isolated slab with 6 metal-atom layers built from bulk ferroelectric Pca21 HfO2 in the (101) orientation, bulk polarization along c, pristine surfaces by r2SCAN+rVV10 (remark: not checked against measurements; includes the effect of the field from its faces' net charge; it may have no barrier to the lower form; only metastable) => surface excess energy per unit area relative to the parent crystal, averaged over both sides 2.344 J/m^2, excess energy over the monoclinic bulk crystal (space group P21/c) 932.1 meV per cation, ΔE above the lowest-energy configuration found for the same film 32 meV per cation
isolated slab with 2 metal-atom layers built from bulk ferroelectric Pca21 ZrO2 in the (001) orientation, polar direction c, per 27 Å² cell the positive surface gains 1 F⁻ and the negative has 1 O exchanged for 1 F, face signs follow the as-cut polarization by one-shot HSE06 on r2SCAN+rVV10 orbitals and geometries (remark: not checked against measurements; the film left that phase as it relaxed, and what it became depends on the search) => slab excess energy over the bulk crystal and isolated HF and H2O at 0 K, divided by the combined area of both faces 0.701 J/m^2, relative energy ΔE with the bulk m-phase (P21/c) and isolated HF and H2O at 0 K as reference states 646.7 meV per cation